Computed values

Calculations on CaMgGe₂O₆ (space group C2/c) with r2SCAN meta-GGA yield a net magnetic moment μ of 0.00 Bohr magnetons per atom.

Calculations on MnGeO₄ (space group P2₁/c) with r2SCAN+U yield a net magnetic moment μ of 0.00 Bohr magnetons per atom.

Calculations on rubidium silver bismuth chloride (Rb₂AgBiCl₆) (space group I4/m) with r2SCAN+rVV10 yield a net magnetic moment μ of 0.00 Bohr magnetons per atom.

With r2SCAN meta-GGA, we obtain for TlFe(CO₃)₂ (space group R3̄c) a net magnetic moment μ of 0.00 Bohr magnetons per atom.

With DFT (PBE), we obtain for thallium tin fluoride (Tl₂SnF₆) (space group P3̄m1) a net magnetic moment μ of 0.00 Bohr magnetons per atom.

With DFT (PBE), we obtain for intermetallic ZrCo₂Be (space group R3̄m) a net magnetic moment μ of 0.00 Bohr magnetons per atom.

With r2SCAN meta-GGA, we obtain for bcc Pb a net magnetic moment μ of 0.00 Bohr magnetons per atom.

With r2SCAN+U+rVV10, we obtain for lithium lutetium vanadium oxide (Li₅Lu₃V₂O₁₀) (space group P1̄) a net magnetic moment μ of 0.00 Bohr magnetons per atom.

With DFT (PBE), we obtain for FeB-type HfB a net magnetic moment μ of 0.00 Bohr magnetons per atom.

With r2SCAN meta-GGA, we obtain for Cs3Fe4S6 (space group P-1) a net magnetic moment μ of 0.00 Bohr magnetons per atom.

Calculations on rubidium copper indium chloride (Rb₂CuInCl₆) (space group Fm3̄m) with r2SCAN+rVV10 yield a net magnetic moment μ of 0.00 Bohr magnetons per atom.

With r2SCANh, we obtain for barium iodide (BaI₂) (space group Fm3̄m) a net magnetic moment μ of 0.00 Bohr magnetons per atom.